monoanion [Ag(CH$_2$N$_5$)(OH)]⁻ in water solution, linear, singlet, ligand bound by 1 ring N; ligand, in any protonation state: 5-aminotetrazolate by ωB97M-V/SMD//B3LYP-D4 with no outer waters → WBI(Ag–N_ring) 0.30, Wiberg bond index (WBI) between Ag and the hydroxo ligand 0.31
aqueous [Ag(CH2N5)2]⁻, linear, singlet, ligand bound by 2 ring N; ligand, in any protonation state: 5-aminotetrazolate by ωB97M-V/SMD//B3LYP-D4 with no outer waters → WBI(Ag–N_ring) 0.30